DFT results

formula  space group  functional  lattice constant a [Å]  density [g/cm³]  mean distance to the nearest neighbour [Å]  shortest distance between two atoms [Å]
MgAl  Fd-3m  DFT-PBEsol  8.486  2.230  3.000  3.000